DFT results

compound & space group & system & method & volume [Å³ per atom] \\
\hline
NaPPtS4 & I4/mcm, No. 140 & under 1 GPa & DFT-LDA & 20.4 \\
As2Cs3Cu2Rb & Pm, No. 6 & - & vdW-DF3-opt1 & 32.1 \\